## AlFe<sub>5</sub>Mn<sub>2</sub>(100) surface in I4/mmm, no. 139, film thickness 5.8 Å
r2SCAN meta-GGA results
total magnetic moment per atom: 2.57 μ_B/atom

## FeCo4Ni in P3m1, (11-20) surface, 3.7 Å film
r2SCAN meta-GGA results
remark: doubtful: the cells may differ in a second way, such as a distortion that only some of them made, so their differences needn't come from the stated change
total magnetic moment per atom: 1.97 μ_B/atom

## FeNi<sub>3</sub>(100) surface in P4/nmm, no. 129, film thickness 4.9 Å
SOGGA results
total magnetic moment per atom: 1.23 μ_B/atom

## Si<sub>2</sub>Ti<sub>2</sub>V(100) surface in P4/mbm, no. 127, film thickness 12.9 Å
DFT (PBEsol) results
total magnetic moment per atom: 0.18 μ_B/atom

## Ca<sub>2</sub>O<sub>8</sub>Ru<sub>3</sub>(110) surface in C2/m, no. 12, film thickness 5.0 Å
HSE03 results
total magnetic moment per atom: 0.15 μ_B/atom

## Au<sub>2</sub>Co<sub>2</sub>Cu<sub>4</sub>Ru in Immm, no. 71
r2SCAN meta-GGA results
total magnetic moment per atom: 0.67 μ_B/atom

## AuCMn<sub>2</sub>(11-20) surface in R-3m, no. 166, film thickness 8.6 Å
DFT (PBEsol) results
total magnetic moment per atom: 1.22 μ_B/atom

## OV(001) surface in P4/nmm, no. 129, film thickness 13.4 Å
DFT (PBEsol) results
total magnetic moment per atom: 0.22 μ_B/atom

## Br<sub>4</sub>Cl<sub>2</sub>ReTl<sub>2</sub>(001) surface in C2/m, no. 12, film thickness 11.8 Å
optB88-vdW results
remark: not the ground state
total magnetic moment per atom: 0.33 μ_B/atom

## VSnS4 in Pmn21
HISS results
total magnetic moment per atom: 0.17 μ_B/atom

## FeNS in Pmn2<sub>1</sub>, no. 31
DFT-LDA results
total magnetic moment per atom: 0.27 μ_B/atom

## LuO<sub>3</sub>V(001) surface in Pnma, no. 62, film thickness 7.7 Å
WC results
total magnetic moment per atom: 0.40 μ_B/atom